1. LiSeO$_3$F [No. 12], with the lattice vectors of LiSO$_3$F: SevenNet-l3i5+D3(BJ) (machine-learned potential) (remark: without LO-TO splitting) highest phonon wavenumber at q = 0 (without LO–TO splitting) 976 cm-1